DFT results

reaction IrF2* + H* → IrF* + HF* on Ir(211) precovered with 3.7 N per nm², 1.09 nm² cell by harmonic transition-state theory on RPBE//rev-vdW-DF2 (remark: an adsorbed state may be short-lived) → log₁₀(k<sub>1</sub>/s⁻¹), forward step, per site with θ = 1 for each adsorbed reactant, T = 200 °C 11.3, log₁₀(k<sub>1</sub>/s⁻¹), forward step, per site with θ = 1 for each adsorbed reactant, T = 300 °C 11.6, log₁₀(k<sub>1</sub>/s⁻¹), forward step, per site with θ = 1 for each adsorbed reactant, T = 400 °C 11.8
amorphous InGaZnO<sub>4</sub> generated with a cooling rate of 3 K/ps, O atom (neighbours Ga at 1.81 Å (which has 4 O), Zn at 2.01 Å (4 O), In at 2.13 Å (5 O); 2.88 Å from the defect) at an O vacancy (charge 0; the missing O was bonded to 1 In and 2 Ga; nearest metals Ga at 1.5 Å, Ga at 1.7 Å, In at 2.4 Å, In at 3.2 Å and Ga at 3.6 Å), 1 eV broadening, energy scale calibrated to ZnO's measured peak by r2SCAN with half a core hole (remark: such values missed their lab check; a learned potential made the glass) → O K-edge absorption onset at a cross section of 0.25 Mb 531.79 eV, centroid energy of the O K-edge absorption spectrum between 528 and 548 eV 538.73 eV, oxygen K-edge absorption peak energy (1st of 3 peaks) 535.0 eV, energy of the 2nd of 3 peaks in the O K-edge XANES 537.7 eV, position of the 3rd of 3 oxygen K-edge X-ray absorption peaks 546.5 eV
gaseous PtO(OH)2, name: dihydroxooxoplatinum by ωB97M-V without VV10//ωB97X-D3(BJ) → permanent dipole moment (PDM) 2.14 D
BCl3 adsorbed on Si(100)-(2×1), with one OH and one H on each dimer, and every OH on the same side of the row, coverage 0.85 per nm², intact by r2SCAN+rVV10 (remark: at best metastable, as a reacted form is lower in r2SCAN+rVV10) → surface deformation energy 0.39 eV, deformation energy of the adsorbate 1.24 eV, interaction energy between the distorted adsorbate and distorted surface -2.69 eV, dispersion component of the adsorption energy from the nonlocal correlation functional -0.33 eV, zero-point energy change upon adsorption (ΔZPE) 0.03 eV, highest harmonic wavenumber of the adsorbate 836 cm^-1